## bare (110)-oriented molybdenum surface, C atom (bonded to O and Ru, and to 3 Mo of the surface; one of 3 alike) of intact adsorbed tricarbonyl(1,3-cyclohexadiene)ruthenium, 0.89 nm⁻² coverage
RPBE ΔSCF on r2SCAN+rVV10 geometries results
remark: its lab check passed, but had no case like this
C 1s core-electron binding energy (CEBE) from E_F on a scale anchored to one measured line: 284.80 eV

## La2O3(0001) (hexagonal phase, clean surface), Cl atom (bonded to 3 La of the surface) of the adsorbed product of the step HfCl4 → HfCl3* + Cl*, 0.83 nm⁻² coverage
r2SCAN ΔSCF on r2SCAN+rVV10 geometries results
remark: not checked against measurements; the product may have lower forms; a little less sure, as it converged slowly
chemical shift ΔE_b of the chlorine 2p3/2 binding energy relative to chlorine bonded to hafnium in HfCl4 vapour: -3.69 eV
Cl 2p3/2 final-state shift (screening part only) vs. Hf-bonded Cl in HfCl4(g): -1.25 eV

## a-InGaZnO4 (cooling rate 3 K/ps), In atom (bonded to 6 O at 2.08 to 2.36 Å), pristine structure from quench run 1
HSE06 on r2SCAN geometries results
remark: such values missed their lab check, which had only other elements; a learned potential made the glass; the sign means little, as η is near 1
¹¹⁵In nuclear quadrupole coupling constant (C_Q): 250 MHz

## isolated B⁰–Y⁰ atom pair, lowest-energy state found, zero impact parameter, as a function of c.m. collision energy
scalar-relativistic LDA results
remark: not checked against measurements
distance of closest approach at 1 eV: 1.520 Å
distance of closest approach at 3 eV: 1.423 Å
distance of closest approach at 10 eV: 1.236 Å
distance of closest approach at 30 eV: 1.032 Å
distance of closest approach at 100 eV: 0.797 Å
distance of closest approach at 300 eV: 0.573 Å

## gaseous ZnEtPh, name: ethyl(phenyl)zinc
binary-encounter-Bethe (BEB) theory on Hartree-Fock orbitals with an ωB97M-V threshold results
remark: not checked against measurements
electron collisional ionisation rate coefficient in a Maxwellian plasma with kT_e = 2 eV: 7.9e-16 m³/s
electron collisional ionisation rate coefficient in a Maxwellian plasma with kT_e = 3 eV: 5.4e-15 m³/s
electron collisional ionisation rate coefficient in a Maxwellian plasma with kT_e = 5 eV: 3.1e-14 m³/s
electron collisional ionisation rate coefficient in a Maxwellian plasma with kT_e = 10 eV: 1.5e-13 m³/s

## amorphous Ga2O3, Ga atom (bonded to 4 O; to 5 O without the defect; 3.86 Å from the defect) at interstitial H (charge -1; as H on metal; nearest metals Ga at 1.6 Å, Ga at 2.5 Å, Ga at 2.6 Å, Ga at 2.8 Å and Ga at 3.7 Å)
HSE06 on r2SCAN geometries results
remark: such values missed their lab check; a learned potential made the glass; usually not the lowest form at this charge; includes a lasting rearrangement of the glass
⁷¹Ga quadrupolar coupling constant C_Q: 10.1 MHz

## BaGa2H2 in P-3m1, r2SCAN structure
LAK results
remark: its Fermi surface is small, so slight doping could change this greatly
(ρ₀λ)_a, constant mean free path: 198 ×10⁻¹⁶ Ω m²
resistivity–mean free path product for transport along c, constant-λ approximation: 282 ×10⁻¹⁶ Ω m²
ρλ product (constant mean free path, from the direction-averaged conductivity): 220 ×10⁻¹⁶ Ω m²

## zincblende SiGe in #216, Si vacancy (V_Si), an ordered alloy, charge +1, spin 1/2, about C3v symmetry, nucleus: Si with 4 Ge at 2.40 to 2.41 Å, 6.11 Å from the atom with the most spin, mean of 3 alike
HSE06 results
remark: sensitive to the k-mesh; the isotropic part lacks core polarization
smallest-magnitude principal value of the ²⁹Si hyperfine tensor: -8.03 MHz
middle principal silicon-29 HFC value by magnitude: -8.48 MHz
largest-magnitude principal value of the ²⁹Si hyperfine tensor: -15.0 MHz